elementary step SiI2N(C(CH3)(NCH3))(CH3)* → SiIN(C(CH3)(NCH3))(CH3)* + I* on CoSi2(110) with mixed Co/Si termination; harmonic transition-state theory on optB88-vdW//rev-vdW-DF2 (remark: the same calculation in rev-vdW-DF2 missed its lab check on barriers); log10 of the forward rate constant in s⁻¹ (200 °C) 9.4; log10 of the forward rate constant in s⁻¹ (300 °C) 10.0; log10 of the forward rate constant in s⁻¹ (400 °C) 10.3; log10 of the backward rate constant in s⁻¹ (300 °C, per site at unit coverages) 9.0
monoclinic HfO2 (P2_1/c), Li interstitial complexed with Hf-site Y, charge -1, spin 1/2, about C1 symmetry, nucleus: Y with 7 O at 2.16 to 2.33 Å, part of the defect, 3.51 Å from the atom with the most spin; HSE06 hybrid DFT (remark: this charge is never the stable one); net spin on the atom (in its Voronoi cell) 0.000 electrons
In-Zn-O in the amorphous phase (In:Zn at. ratio 1:1), O atom (bonded to 1 In and 2 Zn at 1.91 to 2.11 Å), undefected host, quenched structure no. 5; HSE06 on r2SCAN geometries (remark: such values missed their lab check; a learned potential made the glass); quadrupole coupling C_Q of ¹⁷O 4.64 MHz
amorphous In-Ga-Zn oxide (In:Ga:Zn = 1:3:6), Zn atom (bonded to 4 O; 3.23 Å from the defect) at interstitial H (charge -1; as H on metal; nearest metals Zn at 1.6 Å, Zn at 1.7 Å, Zn at 2.8 Å, Zn at 2.8 Å and Ga at 2.9 Å); r2SCAN meta-GGA (remark: not checked against measurements; a learned potential made the glass; usually not the lowest form at this charge; includes a lasting rearrangement of the glass; without the cell's charged background, about 0.2 eV higher per unit of positive charge; with the core hole its sign may differ); initial-state Zn 1s binding-energy shift (relative to its element's mean in the defect-free film) 0.17 eV; initial-state Zn 1s binding-energy shift (relative to the same atom without the defect) -0.08 eV
pristine NiAl(110), ordered monolayer of the amine C18H39N (R-NH2 → RNH2*, R = octadecyl), molecules packed at 3.46 per nm², 2 to a cell; BEEF-vdW on rev-vdW-DF2 geometries (remark: this kind of calculation missed its lab check; such changes were mostly too negative); change in work function on coating -2.46 eV
rhombohedral LaAlO3 (R-3c), Sb on Al's site, net spin 1 μB at charge +1 and 0 μB at charge 0; DD-r2SCAN (remark: one charge is never the lowest (negative U); such values missed their lab check); relaxation energy (charge +1, from the geometry of charge 0) 1.54 eV; Huang Rhys factor (charge +1, from the geometry of charge 0) 62; effective phonon energy (charge +1, along the +1/0 configuration coordinate) 21 meV; relaxation energy (charge 0, from the geometry of charge +1) 1.99 eV; Huang Rhys factor (charge 0, from the geometry of charge +1) 48; effective phonon energy (charge 0, along the +1/0 configuration coordinate) 38 meV
In-Zn-O in the amorphous phase (In:Zn at. ratio 1:3), O atom (bonded to 2 In and 2 Zn at 1.96 to 2.26 Å), undefected host, quenched structure no. 5; r2SCAN meta-GGA (remark: such values missed their lab check; a learned potential made the glass; the sign means little, as η is near 1); quadrupole coupling C_Q of ¹⁷O -2.71 MHz; field-gradient asymmetry η 0.98
SiMe3(NHSiMe3) adsorbed on fluorinated anatase TiO2(101), with 5.2 terminal F and 5.2 bridging F per nm², adsorbed as the whole molecule, 0.86 per square nanometre; r2SCAN+rVV10 (remark: not checked against measurements; the gap nearly closes, so it's sensitive to the cell and method); adsorption energy (negative if bound) -0.70 eV